DFT results

formula	space group	system	theory	remark	defect formation energy [eV]
TiHf$_3$C$_3$N	R3m, rhombohedral	neutral nitrogen vacancy defect (Vac$_{\mathrm{N}}$), 32-atom host supercell, chemical potentials taken from the elemental phases	DFT (PBE)	-	3.42
ordered Sn$_{0.5}$Ge$_{0.25}$Si$_{0.25}$	R3m, rhombohedral	neutral silicon-on-germanium antisite defect (Si$_{\mathrm{Ge}}$), 28-atom host supercell, chemical potentials taken from the elemental phases	DFT (PBEsol)	doubtful: it includes the strain energy of another functional's geometry	0.27
tetragonal PbTiO$_3$	P4mm, tetragonal	neutral oxygen vacancy defect (Vac$_{\mathrm{O}}$) (1-fold site), 30-atom host supercell, chemical potentials taken from the elemental phases	DFT-LDA	doubtful: it includes the strain energy of another functional's geometry	5.59
Hf2Zr2CN3	R-3m	neutral C vacancy, 32-atom cell, from the pure elements	optB88-vdW	doubtful: it includes the strain energy of another functional's geometry	2.58